formula & case & functional & remark & quadrupole coupling C_Q of ⁷¹Ga [MHz] \\
\hline
amorphous InGaZnO4 (cooled at 3 K/ps) & Ga atom (bonded to 4 O; 2.54 Å from the defect) at interstitial H (charge +1; as a hydroxyl; nearest metals Ga at 2.5 Å, Ga at 2.5 Å, In at 2.7 Å, In at 2.7 Å and In at 3.0 Å) & HSE06 on r2SCAN geometries & such values missed their lab check; a learned potential made the glass & 22.3 \\